| formula | space group | system | functional | direction-averaged surface stress (tensile positive) [N/m] |
|---|---|---|---|---|
| orthorhombic YCu2 | Imma, No. 74 | (0 0 1)-oriented surface, top layer 2 Cu, then Y | r²SCAN | 0.6 |
| rhombohedral Sr2LaMg9 | R-3m, No. 166 | (0001)-oriented surface, top layer half a plane of Mg, then Sr | r²SCAN | 0.7 |
| tetragonal Ni2Pt3Zn | P4/mmm, No. 123 | (1 0 0)-oriented surface, top layer half a plane of Pt, then Ni2Zn | r²SCAN | 0.7 |
| rhombohedral SrSn2As2 | R-3m, No. 166 | (0001)-oriented surface, top layer Sn, then As | r2SCAN+rVV10 | 1.1 |
| monoclinic Zr2NiP | P21/m, No. 11 | (1 0 -1)-oriented surface, top layer NiP, then 2 Zr | r²SCAN | 1.2 |
| tetragonal niobium tetratelluride | P4/ncc, No. 130 | (1 1 0)-oriented surface, top layer 2 Te, then Te | r2SCAN+rVV10 | -0.2 |
| orthorhombic SrZn5 | Pnma, No. 62 | (0 0 1)-oriented surface, top layer Zn, then Zn and SrZn2 | r²SCAN | 0.9 |
| trigonal YbMg2Bi2 | P-3m1, No. 164 | (10-11)-oriented surface, top layer Mg, then Bi | r2SCAN+rVV10 | 0.4 |
| triclinic Sr2BiV3O11 | P-1, No. 2 | (1 0 0)-oriented surface, top layer O, then O | r²SCAN | 0.9 |
| rhombohedral Zr6ON | R-3, No. 148 | (10-11)-oriented surface, top layer half a plane of O, then Zr | r²SCAN | 2.4 |
| rhombohedral Sc3S2 | R-3m, No. 166 | (01-12)-oriented surface, top layer Sc, then S, Sc and S | r²SCAN | 0.8 |
| La3Al11 | Immm | (011) surface, ending in half a plane of Al over Al and La | r²SCAN | 1.0 |
| zincblende indium(III) phosphide | F-43m, No. 216 | (1 1 0)-oriented surface, top layer InP, then InP | r2SCAN+rVV10 | 0.5 |
| tetragonal ScRh2Si2 | I4/mmm, No. 139 | (1 0 1)-oriented surface, top layer half a plane of Sc, then Rh | r²SCAN | 0.1 |
| Heusler Pd2TiAl | - | (1 0 0)-oriented surface, top layer half a plane of Pd, then TiAl | r²SCAN | 3.0 |
| B2 ZrPd | Pm-3m, No. 221 | (1 1 0)-oriented surface, top layer ZrPd, then ZrPd | r²SCAN | 3.4 |
| rhombohedral distrontium nitride | R-3m, No. 166 | (10-110)-oriented surface, top layer Sr, then N | r2SCAN+rVV10 | 0.5 |
| monoclinic CaMg5Se6 | C2/m, No. 12 | (1 3 1)-oriented surface, top layer CaMg5Se5, then Se | r²SCAN | 1.4 |
| orthorhombic EuPdGa3 | Cmcm, No. 63 | (0 0 1)-oriented surface, top layer half a plane of Ga, then EuPdGa | r²SCAN | 0.5 |
| cubic titanium monocarbide | - | (1 1 1)-oriented surface, top layer half a plane of C, then Ti | r²SCAN | -3.3 |
| orthorhombic Co2(TeO3)F2 | Pnma, No. 62 | (0 1 0)-oriented surface, top layer F, then Co | r2SCAN+U | 1.3 |
| trigonal BiAlIrO6 | P-31c, No. 163 | (10-10)-oriented surface, top layer half a plane of Bi2O4, then AlIr | r²SCAN | -0.7 |
| hexagonal Mg3Sn | P63/mmc, No. 194 | (0001)-oriented surface, top layer Mg3Sn, then Mg3Sn | r²SCAN | 0.7 |
| orthorhombic Pd3Be | Cmcm, No. 63 | (0 0 1)-oriented surface, top layer Pd, then PdBe | r²SCAN | 1.5 |